Computed values

Compound, Space group, Case, Method, Remark, Result, experiment
Mo2NiRu, I4/mmm, -, GGA-PBEsol, -, bulk modulus B0 286 GPa, -
As3B4Bi3Ga2, P3m1, -, GGA-PBEsol, -, G_VRH 56.38 GPa; Young's modulus E in the Hill approximation 137.3 GPa; elastic constant C11 161.0 GPa; elastic constant C12 43.78 GPa; elastic constant C13 33.07 GPa; elastic constant C33 187.6 GPa, -
AgAuAlAsS4, P1, -, DFT-LDA, doubtful: it includes the strain energy of another functional's geometry, formation energy per atom -0.38 eV/atom, -
Cu2MgSSiTe3, Cm, -, MACE-MPA-0 (machine-learned potential), -, lowest optical-branch frequency at the BZ center (negative for an imaginary mode) 53.84 cm⁻¹, -
Au3PSe4, I-42m, -, GGA-PBEsol, -, lowest optical-branch frequency at the BZ center (negative for an imaginary mode) -25.13 cm⁻¹, -
GaH5K2, P4/mmm, on the lattice of K2AlH5, DFT-LDA, without LO-TO splitting, top zone-centre optical mode 1510 cm⁻¹, -
GeRhSc, P-62m, -, WC, -, theoretical E_gap 0.00 eV, -
PtSSe3Ti, P3m1, -, r2SCAN+rVV10, -, cell length a 3.591 Å; unit-cell parameter c 11.42 Å; volumetric mass density 6.668 g/cm^3; average nearest-neighbour interatomic distance 2.496 Å, -
Al4AuCaGe2, R-3m, -, HSE06 hybrid DFT, -, cell volume per atom 20.4 Å³ per atom, -
CsRbLi2Hg2Te4, Cmm2, -, r2SCAN+D3(BJ)-ATM, doubtful: it includes the strain energy of another functional's geometry, formation energy per atom -0.88 eV/atom, -
Ag3NaSe4Zr, P-43m, "+2% biaxial strain in the (111) plane, other dimensions held", DFT-LDA, -, energy relative to the unstrained structure 5.279 meV atom⁻¹; avg. in-plane stress (+ = tension) 1.565 GPa, -
AlGaGe2O8Sr, P3, -, GGA-PBEsol, -, Debye temperature from elastic constants 343.5 K, -
zinc-blende GaSb, F-43m, -, HSE06 hybrid DFT, -, theoretical E_gap 0.82 eV, band gap = 0.67 eV (298 K)
CdMg2S2Se, R3m, at 2 GPa, HSE06 hybrid DFT, -, ΔV/V0 -3.337 %, -
CuF6PdRb2, Fm-3m, -, BLYP, doubtful: it includes the strain energy of another functional's geometry, formation energy per atom -2.26 eV/atom, -
La3RhZn2, P4/mmm, -, HSE06 hybrid DFT, -, cell volume per atom 25.6 Å³ per atom, -